| Compound | Symmetry | System | Functional | Remark | Result |
|---|---|---|---|---|---|
| Mn4VFeGe2N2 | I422 | - | BEEF-vdW | doubtful | formation energy from the elements -0.3 eV per atom |
| CaCu2GeSe4 | I-42m | (100) surface, 15.2 Å film | HSE12s | - | valence band maximum below the vacuum level 5.7 eV |
| FeSr2O3Br | P4/nmm | two-dimensional crystal, 1L | BEEF-vdW | - | calculated band gap 0.0 eV |
| Cu5Zr | P6/mmm | hafnium on the zirconium site, 1 of 6 replaced | r2SCAN | - | electronic density of states near the Fermi level (within about 0.4 eV) 0.660 states/eV per atom |
| Zn2HgS3 | Cmc21 | - | HSE12 | - | calculated minimum vertical band gap 2.164 eV |
| ordered MnCoSi0.5Ge0.5 | Pmn21 | - | GAM | doubtful: it includes the strain energy of another functional's geometry | mixing energy relative to MnCoSi and MnCoGe in the Pnma structure 9.289 meV/atom |
| Ag2Al | P-62m | - | WC | - | calculated band gap 0.0 eV |
| GaAlCuLiSe4 | I-4 | - | PBEsol+U | doubtful | hole eff. mass (directional harmonic avg.) 0.404 m_e |
| Pb2AlTaO6 | R-3 | neutral Ta-on-Pb antisite, 40-atom cell, from the pure elements | r2SCAN | - | formation enthalpy 2.9 eV |
| Ag5Cu | P-3m1 | (11-20) surface, 8.5 Å film | HSE12s | doubtful: it includes the strain energy of another functional's geometry | surface energy σ 0.9 J/m2 |
| ordered Cs1.5Rb0.5NaAs | P3m1 | - | PBEsol | - | C13 8.85 GPa; C33 11.20 GPa; C44 9.65 GPa; ν_VRH 0.247; longitudinal wave speed c_L in a polycrystal 2.437 km/s; polycrystalline transverse sound velocity 1.412 km/s |
| MoTi3Si4 | Cmc21 | (110) face, d_slab = 11.7 Å | HISS+SOC | doubtful: it includes the strain energy of another functional's geometry | surface energy σ 2.3 J/m2 |
| Y3Pt12Sn | P4/mmm | - | SOGGA11 | - | electronic density of states near the Fermi level (within about 0.4 eV) 0.591 states/eV per atom |
| GaK | Pnma | (001) face, d_slab = 12.7 Å | PBEsol | doubtful | electronic density of states near the Fermi level (within about 0.2 eV) 0.537 states/eV per atom |
| Sb2STe2 | Pm | - | r2SCAN+D3(BJ) | - | hole eff. mass (directional harmonic avg.) 0.144 m_e |
| Ga3Zn3V | R-3m | - | HSEsol | - | bulk modulus B 110 GPa |